First-principles data

## hydroxylated monoclinic ZrO2(-111), with 4.5 bridging OH per nm², reaction O-H* + Mo(NtBu)2(NMe2)2 → O-Mo(NtBu)(NHtBu)(NMe2)2* (Mo(NtBu)2(NMe2)2 = bis(tert-butylimido)bis(dimethylamido)molybdenum), 1.33 nm² cell
r2SCAN+rVV10 results
q_Bader of the reacting H atom at the transition state: 0.53 e
q_Bader of the reacting Mo atom at the transition state: 2.43 e
q_Bader of the reacting N atom at the transition state: -1.14 e

## monoclinic HfO₂(1̄11) ALD starting surface with 2.3 terminal hydroxyls and 2.3 bridging hydroxyls (OH) per nm², reaction O-H* + AlEt3 → O-AlEt2* + C2H6 (first ligand exchange), 1.31 nm² simulation cell
r2SCAN+rVV10 results
remark: other bonds change too
Bader charge of reacting H (TS): 0.49 e
Bader charge of reacting Al (TS): 2.43 e
Bader charge of reacting C (TS): -0.64 e

## α-cristobalite SiO2(101) with 4.9 single silanols per nm², reaction O-H* + Hf(MeCp)2Me(OMe) → O-Hf(MeCp)2Me* + MeOH (first ligand exchange), 1.63 nm² cell
r2SCAN+rVV10 results
Bader charge of reacting H (TS): 0.65 e
Bader charge of reacting Hf (TS): 2.27 e

## a-Si₃N₄ slab terminated by NH₂ (4.3 nm⁻²) and NH (4.3 nm⁻²), reaction N-H* + Ta(NtBu)(NMe2)3 → N-Ta(NHtBu)(NMe2)3* (Ta(NtBu)(NMe2)3 = (tert-butylimido)tris(dimethylamido)tantalum), 1.16 nm² periodic slab model
r2SCAN+rVV10 results
remark: one patch of a glass that a learned potential made; the slab has a lower form
q_Bader of the reacting H atom at the transition state: 0.48 e
q_Bader of the reacting Ta atom at the transition state: 2.59 e